Relaxed structures from a DFT study of Zn on Al's site near the interface of amorphous Al2O3 on amorphous In3GaZn2O8

They can include metastable forms and reference structures, such as a clean host or a free molecule. Learned potentials proposed many of the starting structures, and made any amorphous part.

A periodic cell (Al103Ga20In60O316Zn41, charge -1), relaxed in HSE06:
540
Lattice="11 11 0 -11 11 0 0 0 26.1985" pbc="T T T"
O 7.533 9.46 0.244
O 0.324 10.064 0.216
O 0.317 21.05 0.212
O -3.465 9.464 0.252
In -2.732 3.519 0.381
In -2.774 14.526 0.401
O -5.457 7.18 0.632
O 5.532 7.195 0.632
In 2.582 3.751 0.658
In 2.585 14.748 0.667
Zn -4.077 11.221 0.801
Zn 6.892 11.214 0.78
Zn -7.413 11.333 0.771
Zn 3.605 11.325 0.753
O -1.758 16.16 1.032
Ga -5.259 16.319 1.04
O -1.762 5.166 1.058
Ga -5.254 5.291 1.054
In 3.454 7.463 1.119
In -1.623 9.086 1.092
O -5.004 14.18 1.129
O 5.98 14.201 1.146
In 3.471 18.457 1.099
O 1.315 18.705 1.141
In -1.625 20.086 1.073
O 1.284 7.717 1.172
O 3.873 5.217 1.421
In 0.093 6.007 1.425
O 3.871 16.222 1.425
In 0.097 17.009 1.411
Zn 0.065 2.411 1.623
Zn 0.054 13.405 1.608
O -1.805 2.259 1.716
O -1.819 13.258 1.706
O -7.731 9.667 1.751
O 3.266 9.675 1.759
O -7.697 13.026 1.92
O 3.301 13.023 1.919
Zn -9.669 9.698 1.952
Zn 1.328 9.71 1.956
O 1.061 3.966 2.286
O 1.051 14.962 2.273
O -1.553 7.492 2.425
O -5.137 11.122 2.437
O 5.854 11.122 2.429
O -1.533 18.485 2.401
O -2.14 10.498 2.589
O 8.865 10.484 2.589
O -10.127 11.785 2.578
O 0.864 11.79 2.579
Zn -2.538 5.72 2.747
Zn -2.529 16.722 2.729
O -4.48 5.662 2.774
In -5.635 13.123 2.769
In 5.36 13.123 2.773
O -4.469 16.66 2.755
O -7.083 7.265 3.155
O 3.916 7.258 3.164
Zn 4.131 5.163 3.423
Zn 4.145 16.172 3.427
Zn -2.121 2.702 3.543
Ga -0.669 11.082 3.51
Ga 10.335 11.079 3.502
Ga -8.645 12.53 3.481
Ga 2.352 12.529 3.477
Zn -2.119 13.703 3.539
O 0.569 6.491 3.625
In -6.736 9.436 3.582
O 0.251 9.437 3.648
In 4.263 9.44 3.585
O 0.576 17.492 3.608
O 0.257 20.431 3.64
O -1.557 4.483 4.041
O -3.834 12.956 3.952
O 7.164 12.951 3.952
O -1.555 15.486 4.026
Ga -0.795 7.728 4.122
Ga -0.791 18.726 4.11
O -4.863 8.93 4.21
O 6.138 8.928 4.2
In -3.738 10.696 4.16
In 7.264 10.694 4.152
O -6.261 14.495 4.179
O 4.737 14.496 4.187
In 0.653 4.425 4.32
Zn 2.316 7.09 4.305
O -7.475 11.334 4.295
O 3.521 11.336 4.299
In 0.657 15.427 4.309
Zn 2.321 18.09 4.296
O -0.96 1.466 4.619
In -4.564 6.903 4.596
In 6.433 6.899 4.581
O -0.963 12.472 4.621
O 2.675 5.256 4.84
O 2.677 16.258 4.836
O 1.777 2.568 4.892
O 1.776 13.571 4.887
O -2.457 7.133 5.014
O -2.456 18.133 4.995
O -8.059 8.688 5.235
O 2.941 8.69 5.236
Zn 1.186 9.483 5.395
Zn 1.185 20.479 5.393
O -2.182 10.167 5.605
O 8.818 10.163 5.601
In -4.688 13.881 5.617
In 6.315 13.877 5.618
O -4.138 4.989 5.69
O -4.138 15.992 5.682
O -0.161 8.093 5.902
O -0.163 19.09 5.892
Zn -6.668 11.505 6.047
O -4.648 11.494 5.998
Zn 4.332 11.502 6.049
O 6.351 11.487 5.994
In -2.034 4.969 6.07
In -2.034 15.97 6.058
In 3.114 3.877 6.231
In 3.121 14.871 6.22
O 0.119 4.848 6.297
O -5.831 6.932 6.273
O 5.17 6.934 6.265
O 0.115 15.855 6.282
Zn 1.164 1.584 6.53
In -1.845 12.043 6.491
In 9.157 12.037 6.489
Zn 1.161 12.59 6.527
O -6.48 13.39 6.614
O 4.523 13.385 6.615
O -2.885 2.937 6.755
In -2.115 8.4 6.843
O -2.889 13.943 6.755
In -2.12 19.396 6.831
O -9.837 10.649 6.877
O 1.159 10.655 6.879
Zn 0.375 6.569 7.071
In -7.11 8.249 7.12
In 3.892 8.247 7.12
Zn 0.375 17.57 7.065
Zn -5.142 5.461 7.317
Zn -5.14 16.466 7.312
O -0.401 2.029 7.496
O -0.405 13.047 7.487
O -1.65 6.405 7.647
O -6.676 10.278 7.598
O 4.323 10.276 7.6
O -1.654 17.406 7.639
O 2.127 2.815 7.76
O 2.128 13.816 7.755
O 1.788 7.755 7.865
O 1.784 18.755 7.865
O -3.821 8.735 7.971
O 7.18 8.73 7.967
In 6.447 10.747 7.999
In -4.553 10.752 8.002
O 4.168 4.707 8.08
O 4.169 15.703 8.081
Ga 0.934 9.461 8.227
Ga 0.931 20.461 8.229
O 8.366 11.546 8.403
O -2.633 11.551 8.406
In -6.992 13.525 8.704
In 4.006 13.521 8.703
O -0.816 9.129 8.785
O -0.817 20.133 8.793
O -4.178 4.809 8.923
O -5.04 12.709 8.931
O 5.959 12.704 8.931
In -3.22 13.771 8.853
In 7.78 13.764 8.853
O -4.18 15.817 8.92
In 0.367 2.996 9.115
In 0.366 13.995 9.114
O -6.624 8.016 9.215
O 4.38 8.01 9.213
Zn -2.366 5.58 9.256
Zn -2.365 16.585 9.252
O -1.565 3.826 9.714
O -1.567 14.83 9.716
Zn 2.256 7.508 9.817
O -9.167 9.632 9.838
O 1.834 9.628 9.837
In -7.03 10.081 9.85
Zn 2.258 18.506 9.815
In -4.448 8.137 9.866
In 6.554 8.132 9.862
In 3.972 10.077 9.855
In 4.797 5.214 10.043
O -7.703 12.035 9.966
O 3.295 12.032 9.967
In 4.8 16.205 10.044
O -4.92 10.164 10.17
O 6.082 10.158 10.169
In -1.734 11.091 10.2
In 9.271 11.085 10.193
O -0.105 1.288 10.331
Ga -0.868 8.055 10.338
O -0.103 12.284 10.322
Ga -0.866 19.055 10.345
O 1.796 3.773 10.393
O -2.513 7.192 10.403
O 1.792 14.769 10.393
O -2.511 18.191 10.408
O 0.503 6.911 10.628
O 0.507 17.913 10.631
Zn -9.448 11.437 10.662
Zn 1.55 11.43 10.663
O -6.407 14.262 10.711
O 4.592 14.256 10.71
Zn -5.054 12.645 10.929
Zn 5.949 12.639 10.928
O -3.034 12.679 10.893
O 7.969 12.673 10.889
O 3.188 6.323 11.049
O 3.189 17.318 11.045
O -5.014 6.509 11.129
O 5.985 6.512 11.133
O -1.177 9.514 11.516
O -1.177 20.514 11.522
Ga -8.035 13.834 11.58
Ga 2.963 13.826 11.575
In 1.392 5.339 11.848
In 1.394 16.337 11.849
In -1.799 2.968 11.891
In -1.806 13.979 11.895
O -7.285 9.53 12.01
O 3.718 9.53 12.015
Zn -3.16 6.414 12.152
Zn -3.164 17.422 12.162
In -6.534 7.477 12.288
In 4.465 7.477 12.298
O -8.896 12.359 12.301
O 2.101 12.353 12.301
O -0.163 3.989 12.428
O -0.169 14.999 12.43
O -3.066 4.549 12.602
O -3.068 15.555 12.616
O -4.792 8.543 12.721
O 6.207 8.539 12.736
O -5.657 12.219 12.692
O 5.346 12.219 12.692
Zn -5.497 10.331 12.802
Zn 5.51 10.33 12.811
O 2.895 15.152 12.844
O 2.897 4.159 12.85
O -0.973 1.411 13.307
Ga -1.093 8.972 13.302
O -0.972 12.416 13.304
Ga -1.099 19.978 13.31
O -2.324 7.593 13.499
O -2.326 18.598 13.512
Ga 0.847 1.458 13.6
Ga 0.848 12.453 13.604
O 0.612 8.397 13.733
In -8.547 9.443 13.655
In 2.46 9.446 13.667
O 0.607 19.397 13.738
O 0.854 5.694 13.982
O 3.403 7.523 14.017
O 0.858 16.692 13.99
O 3.396 18.525 14.002
Al -0.049 4.227 14.153
Ga -5.101 13.036 14.213
Ga 5.907 13.037 14.212
O 5.678 14.881 14.244
Al -0.048 15.226 14.156
Al -3.483 4.219 14.284
O -5.329 14.877 14.252
Al -3.493 15.215 14.294
Zn 3.844 4.484 14.397
O -3.291 13.413 14.444
O 7.714 13.419 14.444
Zn 3.843 15.457 14.394
In -3.888 8.515 14.595
In 7.104 8.514 14.614
O -9.639 10.969 14.556
O 1.357 10.968 14.565
O 0.944 2.899 14.734
O -4.659 10.462 14.682
O 6.363 10.476 14.681
O 0.951 13.9 14.73
O -1.592 9.943 14.815
O 9.421 9.949 14.828
Al 0.735 7.1 14.942
Al 0.729 18.099 14.947
O -1.57 4.506 15.009
O -1.563 15.493 15.029
In -1.854 12.089 15.211
In 9.146 12.094 15.217
O -3.731 5.703 15.354
O -3.731 16.698 15.363
O -7.944 9.379 15.717
O 3.051 9.381 15.721
O -0.81 7.267 15.847
Al -7.372 7.63 15.85
O 4.048 5.774 15.93
Al -2.035 5.971 15.94
Al 3.629 7.636 15.878
O -5.389 7.684 15.944
O -5.747 12.578 15.939
O 5.257 12.582 15.934
O 4.045 16.775 15.911
Al -2.039 16.969 15.948
O -0.812 18.264 15.856
O 5.615 7.681 15.964
O 1.909 6.875 16.2
O 1.909 17.879 16.204
O 3.012 3.534 16.285
Al -1.245 8.975 16.299
Al -9.176 10.534 16.262
Al 1.826 10.538 16.28
Al -4.852 11.067 16.301
Al 6.158 11.075 16.305
O 3.022 14.538 16.277
Al -1.246 19.973 16.306
Al -5.238 5.858 16.397
Al 5.766 5.865 16.423
Al 1.222 2.657 16.5
Al 1.23 13.654 16.496
O -2.933 8.485 16.612
O 8.066 8.494 16.623
O -0.613 2.085 16.675
Al 2.366 5.199 16.709
O -0.604 13.074 16.663
Al 2.371 16.198 16.698
O -3.169 11.402 16.785
O 7.837 11.427 16.791
O 0.268 9.745 16.924
O -8.952 12.153 16.876
O 2.062 12.163 16.874
O 0.285 20.728 16.923
O 0.638 4.328 17.022
Al -6.456 13.882 16.964
Al 4.543 13.871 16.967
O 0.651 15.329 17.014
O -5.259 15.188 17.238
O 5.737 15.189 17.227
Al -1.212 3.599 17.404
O -5.512 9.851 17.393
O 5.494 9.855 17.373
Al -1.218 14.591 17.371
O -2.108 5.177 17.519
Al -4.471 8.281 17.485
Al 6.529 8.299 17.51
O -2.101 16.171 17.521
O -2.948 13.889 17.771
O 8.052 13.91 17.831
O -7.167 7.757 17.858
O 3.827 7.782 17.877
O -4.383 6.424 17.956
O -4.362 17.418 17.971
Al -3.729 4.475 18.11
Al -3.716 15.459 18.114
O -8.417 10.27 18.201
O 2.565 10.281 18.196
Al -6.928 9.409 18.332
Al 4.082 9.446 18.349
Al -3.09 12.25 18.332
O 2.526 5.319 18.449
Al 7.905 12.256 18.352
O 2.53 16.317 18.449
O -6.803 13.044 18.456
O 4.192 13.043 18.459
Al 0.813 9.649 18.665
Al -8.466 12.149 18.704
Al 2.534 12.156 18.724
Al 0.821 20.631 18.659
O 1.421 2.592 18.799
O 1.423 13.601 18.793
Al 2.685 17.976 18.946
Al 2.679 6.986 18.968
Al 1.105 4.393 19.116
O 1.278 8.018 19.109
Al 1.085 15.389 19.081
O -0.8 3.518 19.193
O -4.198 8.563 19.238
O -4.541 11.636 19.153
O 6.46 11.67 19.163
O -0.795 14.514 19.162
O 1.309 19.017 19.155
O 6.807 8.579 19.26
O -0.869 9.133 19.278
O 9.34 11.909 19.339
O -0.862 20.11 19.258
O -1.688 11.922 19.361
O 0.021 16.773 19.445
Al -0.117 1.874 19.532
O 0.029 5.773 19.466
O -10.215 11.22 19.544
O 0.763 11.244 19.541
Al -0.121 12.88 19.528
Al -3.797 6.833 19.684
Al -3.814 17.861 19.695
O -3.506 4.797 19.861
Al -0.344 7.472 19.904
O -3.443 15.654 19.86
Al -1.589 16.047 19.948
Al -0.364 18.455 19.903
Al -1.576 5.074 19.964
O -2.086 6.846 20.022
Al -5.937 12.568 19.968
Al 5.059 12.579 19.979
O -2.1 17.82 20.024
O -6.495 9.387 20.125
O 4.526 9.594 20.069
Al 9.47 10.382 20.241
Al -4.645 10.021 20.272
Al 6.33 10.019 20.35
Al -1.541 10.396 20.259
O -7.67 11.908 20.393
O 3.305 11.965 20.436
O 3.403 17.809 20.544
O 3.258 6.782 20.581
O 5.97 6.289 20.817
O 1.805 4.303 20.919
O -5.092 6.437 20.859
O 5.884 13.932 20.945
O 1.815 15.343 20.904
O -5.109 13.835 20.989
O -3.056 10.245 21.052
O 7.971 10.294 21.053
O 0.427 1.902 21.271
Al -6.204 7.804 21.281
O 0.422 12.938 21.267
Al -4.841 15.616 21.313
Al 6.113 15.702 21.326
Zn 4.82 7.688 21.443
Al -10.056 11.194 21.434
Al 0.932 11.225 21.449
O -5.461 11.384 21.372
O 5.581 11.491 21.413
O -8.927 9.84 21.549
O 2.025 9.854 21.498
Al -7.219 10.517 21.469
Al 3.747 10.5 21.457
O -1.196 4.662 21.64
O 0.124 7.46 21.622
O -1.174 15.654 21.629
Al 2.914 16.528 21.644
O 0.133 18.449 21.614
Al 2.893 5.507 21.678
O -0.624 10.461 21.738
O -0.591 21.404 21.716
O -4.866 8.823 21.95
O 6.171 8.96 22.009
Al 1.332 3.101 22.104
Al 1.352 14.124 22.089
O 4.316 4.582 22.249
O 4.332 15.627 22.229
Al -4.509 12.68 22.321
Al 6.477 12.806 22.273
Al 1.671 8.169 22.394
Al 1.678 19.165 22.387
Al 0.071 5.783 22.524
Al 0.079 16.775 22.513
O -7.401 8.263 22.586
Al -3.481 9.605 22.637
Al 7.59 9.658 22.649
O 3.456 8.375 22.71
O -2.854 13.312 22.704
O 8.143 13.334 22.714
O -3.844 4.89 22.837
O 1.816 6.289 22.844
O 1.852 17.319 22.806
O -3.842 15.851 22.856
Al -2.195 4.133 23.01
O -8.286 13.403 23.029
O 2.731 13.462 23.035
Al -2.19 15.136 22.988
O 0.579 4.034 23.343
O -7.051 10.919 23.286
O 3.966 10.97 23.262
O 0.603 15.065 23.336
Al -0.588 10.017 23.42
O -10.026 11.399 23.435
O 0.997 11.443 23.425
Al -0.542 21.021 23.42
O -2.068 8.929 23.46
O -4.022 11.094 23.543
Al -6.896 14.388 23.521
Al 4.115 14.443 23.531
O -2.017 19.929 23.463
O 7.064 11.121 23.625
O -5.454 13.37 23.698
O 5.572 13.449 23.692
O -1.232 16.906 23.747
O -1.233 5.922 23.752
O 0.683 8.823 23.874
Al -8.394 11.84 23.878
Al 2.631 11.881 23.866
O 0.727 19.805 23.86
O -6.032 6.437 24.13
O 4.965 6.49 24.113
Al -6.898 7.904 24.216
Al 4.061 7.938 24.249
Al 8.437 12.425 24.242
Al -4.499 16.786 24.23
Al -4.48 5.774 24.251
Al -5.623 10.804 24.335
Al 5.392 10.807 24.3
Al -2.444 12.554 24.27
Al -1.796 7.412 24.406
Al -1.795 18.403 24.4
O -1.686 3.412 24.637
O -1.189 11.335 24.562
O 9.8 11.325 24.562
O -1.67 14.369 24.612
O -3.488 7.137 24.838
O -5.66 9.103 24.813
O 5.31 9.132 24.846
O -3.49 18.144 24.822
Al 0.052 3.819 24.979
Al 0.069 14.822 24.97
Al 0.519 11.586 25.345
O -7.015 14.372 25.309
O 3.99 14.401 25.315
Al 0.49 0.589 25.365
O 2.754 8.037 25.41
O 2.782 19.043 25.356
O 2.333 11.598 25.541
O -4.412 4.638 25.604
Al 0.96 8.41 25.634
O -8.687 11.582 25.552
O -3.561 12.792 25.64
Al -5.344 13.558 25.591
Al 5.666 13.59 25.594
O -4.425 15.661 25.601
Al 0.979 19.399 25.621
O 7.433 12.796 25.668
O -0.796 7.78 25.804
Al -4.499 8.217 25.821
Al 6.487 8.222 25.803
O -5.834 11.744 25.833
O 5.165 11.767 25.799
O -0.778 18.766 25.79
O 0.433 2.303 25.866
O 0.439 13.303 25.854
O 1 4.912 25.992
O 1.009 15.917 25.983
